Computed values

In3AgAuPdY3 (P3), neutral In on the Y site, 27-atom cell by HSE06 => density of states N(E) averaged over approximately E_F ± 0.4 eV 0.355 states/eV per atom